We ran SCAN+rVV10 on tetragonal ordered Ti2Ge0.5Si0.5 (I422, #97) and found that its average DOS within approximately ±0.2 eV of the Fermi level is 0.464 states/eV per atom.
When orthorhombic NbTa2AsN2 (Amm2, #38) is calculated with r2SCAN+D3(BJ), the average DOS within approximately ±0.2 eV of the Fermi level is 0.066 states/eV per atom.
We ran SOGGA on BaSrPt2Ge6 (Amm2) (-1% uniaxial strain along [001]) and found that its average DOS within approximately ±0.2 eV of the Fermi level is 0.317 states/eV per atom.
When tetragonal Cd2OTe (I-42d, #122) (ε_biax = +3% in the (001) plane, all other strains zero) is calculated with r²SCAN, the average DOS within approximately ±0.2 eV of the Fermi level is 0.137 states/eV per atom, the E_strained − E_unstrained is 16.87 meV atom⁻¹ and the average in-plane stress (tensile positive) is 3.553 GPa.
We ran r2SCAN+SOC on cubic intermetallic TaCu2In (Fm-3m, #225) and found that its average DOS within approximately ±0.2 eV of the Fermi level is 0.433 states/eV per atom and its avg. Fermi velocity vF is 3.562 10⁵ m/s.
We ran HSE06 on tetragonal intermetallic Ti2VPd (P42/mmc, #131) and found that its average DOS within approximately ±0.2 eV of the Fermi level is 0.666 states/eV per atom.
When rhombohedral intermetallic PdAu2Sn4 (R-3m, #166) (+3% [0001] uniaxial strain, lateral dimensions fixed) is calculated with PBEsol, the average DOS within approximately ±0.2 eV of the Fermi level is 0.422 states/eV per atom, the E_strained − E_unstrained is 7.067 meV atom⁻¹ and the σ_uniaxial (tensile > 0) is 3.226 GPa.
When trigonal Sn2WS5Te (P3m1, #156) is calculated with rVV10, the average DOS within approximately ±0.2 eV of the Fermi level is 0.235 states/eV per atom.
We ran r2SCAN+rVV10 on trigonal Zr3S3Se2Te (P3m1, #156) and found that its average DOS within approximately ±0.2 eV of the Fermi level is 0.192 states/eV per atom.
We ran r²SCAN on hexagonal diamond tin (P63/mmc, #194) (-1.5% (0001) biaxial strain) and found that its average DOS within approximately ±0.2 eV of the Fermi level is 0.029 states/eV per atom, its E_strained − E_unstrained is 4.999 meV atom⁻¹ and its average in-plane stress (tensile positive) is -1.575 GPa.
When PdAu2In (I-4m2) is calculated with PBEsol, the average DOS within approximately ±0.2 eV of the Fermi level is 0.391 states/eV per atom, the avg. Fermi velocity vF is 8.631 10⁵ m/s, the VRH shear modulus G is 27.32 GPa, the Young's modulus (Voigt–Reuss–Hill average) is 77.41 GPa, the total energy with respect to the P4/mmm structure is 9.82 meV atom⁻¹ and the ν (Hill average) is 0.417.
When orthorhombic hafnium molybdenum carbide (Hf3MoC4) (Cmmm, #65) is calculated with PBEsol, the average DOS within approximately ±0.2 eV of the Fermi level is 0.365 states/eV per atom, the VRH shear modulus G is 202.0 GPa, the Young's modulus (Voigt–Reuss–Hill average) is 487.0 GPa, the ν (Hill average) is 0.205, the polycrystalline longitudinal sound velocity is 6.693 km s⁻¹ and the transverse sound velocity vt of the polycrystalline aggregate is 4.075 km s⁻¹.
We ran r2SCAN+SOC on rhombohedral vanadium iridium carbide (V2IrC) (R3m, #160) (+1% [11-20] uniaxial strain, lateral dimensions fixed) and found that its average DOS within approximately ±0.2 eV of the Fermi level is 0.499 states/eV per atom and its avg. Fermi velocity vF is 3.118 10⁵ m/s.
We ran PBEsol on rhombohedral ordered CdS0.25Se0.5Te0.25 (R3m, #160) and found that its average DOS within approximately ±0.2 eV of the Fermi level is 0.189 states/eV per atom.
When rhombohedral ordered Si0.5Ge0.25Sn0.25 (R3m, #160) (+0.8% (0001) biaxial strain) is calculated with AM05, the average DOS within approximately ±0.2 eV of the Fermi level is 0.039 states/eV per atom.
When cubic intermetallic CdRuNiPb (F-43m, #216) is calculated with r²SCAN, the average DOS within approximately ±0.2 eV of the Fermi level is 0.634 states/eV per atom and the avg. Fermi velocity vF is 4.062 10⁵ m/s.
We ran WC on tetragonal intermetallic Ti2TaBi (P4/mmm, #123) and found that its average DOS within approximately ±0.2 eV of the Fermi level is 0.796 states/eV per atom and its avg. Fermi velocity vF is 3.249 10⁵ m/s.
We ran optB86b-vdW on tetragonal silver nickel phosphide (AgNiP) (P4/nmm, #129) (keeping the MgNiP lattice) and found that its average DOS within approximately ±0.2 eV of the Fermi level is 0.706 states/eV per atom.
When cubic intermetallic PtAg3 (Pm-3m, #221) (at 4 GPa) is calculated with OFR2 (remark: doubtful), the average DOS within approximately ±0.2 eV of the Fermi level is 0.279 states/eV per atom.
When Sr2GaSi (Amm2) is calculated with r²SCAN, the average DOS within approximately ±0.2 eV of the Fermi level is 0.380 states/eV per atom, the avg. Fermi velocity vF is 3.538 10⁵ m/s, the direction-averaged Drude plasma frequency is 2.179 eV and the (ρλ)_avg over directions is 40.96 10⁻¹⁶ Ω m².
When tetragonal intermetallic Ru2Ir3Ag (P4/mmm, #123) is calculated with r²SCAN, the average DOS within approximately ±0.2 eV of the Fermi level is 0.804 states/eV per atom.
We ran PBEsol on cubic copper phosphide (Cu2P) (Fm-3m, #225) and found that its average DOS within approximately ±0.2 eV of the Fermi level is 0.383 states/eV per atom, its avg. Fermi velocity vF is 7.931 10⁵ m/s, its VRH shear modulus G is 51.20 GPa, its Young's modulus (Voigt–Reuss–Hill average) is 136.8 GPa, its C11 is 191.2 GPa and its C12 is 113.3 GPa.
When hexagonal platinum telluride (Pt2Te) (P63/mmc, #194) is calculated with HSE06, the average DOS within approximately ±0.2 eV of the Fermi level is 0.398 states/eV per atom.
When orthorhombic intermetallic AgSn4 (Ccce, #68) is calculated with OFR2, the average DOS within approximately ±0.2 eV of the Fermi level is 0.465 states/eV per atom.
When Nb5W (Cmmm) is calculated with HSE06, the average DOS within approximately ±0.2 eV of the Fermi level is 0.938 states/eV per atom.
We ran HSEsol on HfZrNi4 (F-43m) and found that its average DOS within approximately ±0.2 eV of the Fermi level is 0.467 states/eV per atom.
We ran r2SCAN+SOC on VAu (P4/nmm) (at 16 GPa) and found that its average DOS within approximately ±0.2 eV of the Fermi level is 0.585 states/eV per atom, its maximum local spin moment is 0.749 μ_B and its highest atom-resolved orbital moment mL in absolute value is 0.006 μ_B.
When tetragonal intermetallic W5Mo (P4/mmm, #123) is calculated with r²SCAN, the average DOS within approximately ±0.2 eV of the Fermi level is 0.439 states/eV per atom.
When rhombohedral intermetallic La2Ru3Pt (R-3m, #166) (keeping the La2Ru3Co lattice) is calculated with r²SCAN, the average DOS within approximately ±0.2 eV of the Fermi level is 0.689 states/eV per atom.
When tetragonal intermetallic Sc3ZrCu2 (P4/mmm, #123) (-2.4% (001) biaxial strain) is calculated with r²SCAN, the average DOS within approximately ±0.2 eV of the Fermi level is 0.851 states/eV per atom, the E_strained − E_unstrained is 10.42 meV atom⁻¹ and the average in-plane stress (tensile positive) is -3.529 GPa.
We ran PBEsol on monoclinic AuGeAs2 (C2/m, #12) (+0.75% (010) biaxial strain) and found that its average DOS within approximately ±0.2 eV of the Fermi level is 0.345 states/eV per atom, its avg. Fermi velocity vF is 8.952 10⁵ m/s, its E_strained − E_unstrained is 0.963 meV atom⁻¹ and its average in-plane stress (tensile positive) is 0.965 GPa.
We ran MS-PBEl on tetragonal intermetallic Fe4Al3 (I4/mmm, #139) and found that its average DOS within approximately ±0.2 eV of the Fermi level is 0.417 states/eV per atom, its spin polarization P close to the Fermi level is 8.84 % and its maximum local spin moment is 2.483 μ_B.